Crystal; Space group; Method; Remark; Energy of mixing from ScNbN2O and ScTaN2O in the Cmmm structure [meV/atom]
Sc₂TaNbN₄O₂; Amm2; HSEsol; doubtful: it includes the strain energy of another functional's geometry; -0.081